Calculations on the cadmium interstitial in titanium carbide (space group Fm3̄m) with RPBE on r²SCAN geometries (remark: not checked against measurements; it pushes an atom of C off its site) yield a solution energy of Cd relative to bulk Cd of 8.11 eV.
With r²SCAN+rVV10//rev-vdW-DF2, we obtain for the reaction Al(acac)(CH3)2* → Al(acac)(CH3)* + CH3* on Mo(321) (acac: acetylacetonate) (remark: the same calculation in rev-vdW-DF2 missed its lab check) an activation energy from the adsorbed reactant of 0.20 eV and an apparent activation energy relative to the gas-phase reactant of -3.92 eV.
Calculations on a supported Nb_5 cluster on bare θ-TaN(0001), Ta-terminated (unreacted with the surface) with PBEsol (remark: the same calculation in r2SCAN+rVV10 missed its lab check) yield a ΔE(upright or heaped − flat-lying) of 1.33 eV.
Calculations on Mg-doped GaAlAs₂ (P-4m2, 1.4×10²¹ cm⁻³, 12.5% of Ga sites substituted) (ordered alloy, periodically repeated neutral dopants, lattice constants fixed at the undoped r2SCAN values, no SOC) with TASK on r²SCAN geometries (remark: the same calculation in HSE06 missed its lab check) yield a calculated change in Eg with doping (host-like valence edge to host-like conduction edge) of 0.150 eV.
With HSE06, we obtain for Rh on Hf's site in monoclinic HfO2 (space group P21/c) (charge +1, spin 1, about C1 symmetry, nucleus: Rh with 6 O at 1.84 to 2.14 Å, part of the defect and with the most spin) an atomic spin population (Voronoi partitioning) of 1.148 electrons, a local s-channel spin population (PAW-sphere projection) of 0.003 electrons, an atomic p spin population ρp (PAW sphere) of 0.001 electrons, an integrated d spin density inside the atomic PAW sphere of 1.133 electrons and an atomic f spin population ρf (PAW sphere) of 0.001 electrons.
Calculations on Ti on Hf's site next to Y on Hf's site in HfZrO4 (space group Pc) (polar orthorhombic phase, Hf and Zr in alternate (001) planes, charge 0, spin 1/2, about C1 symmetry, nucleus: Ti with 7 O at 1.87 to 2.35 Å, part of the defect, 2.14 Å from the atom with the most spin) with r²SCAN on HSE06 geometries (remark: not checked against measurements; a lower, rearranged state exists) yield a ⁴⁷Ti QCC of 35.8 MHz.
Calculations on the band of the antisymmetric C-H stretch of CH3 bonded to O (6 modes per cell) at the reacting site before the step O-Hf(OMe)3* + H2O → O-Hf(OH)(OMe)2* + MeOH (earlier: Hf(OMe)4 monomer binds at O-H and loses OMe as MeOH) on α-cristobalite SiO₂(101) with a single-silanol density of 4.9 nm⁻² (1.6 nm² per periodic cell) with r²SCAN+rVV10 yield an average bond length for the stretching mode of 1.095 Å and a bond-parallel Cartesian force constant k∥ between the two bonded atoms of 29.2 eV/Å².
With r²SCAN ΔSCF on r²SCAN+rVV10 geometries, we obtain for a surface O atom (bonded to 3 Y, and to Mo of the adsorbate; 0.5 Å below the adsorbate-free surface's top heavy atom) beside reacted MoO2Cl2 (split into ClMoO2 (on O and Y) and Cl (on Y)) on bixbyite (Ia-3) Y₂O₃ with a hydroxylated (111) face carrying bridging OH at an areal density of 3.1 nm⁻² (surface coverage 0.52 nm⁻²) (remark: its lab check passed, but had no case like this; other products may be lower) an EB(O 1s) (adsorbate-free surface E_vac = 0, calibrated to one experimental line) of 533.67 eV, an O 1s BE shift from the substrate signal of 0.78 eV, an O 1s core-level shift excluding final-state screening, relative to the same line of the substrate of 0.84 eV and a final-state component of the O 1s CLS (referenced to the substrate line) of -0.06 eV.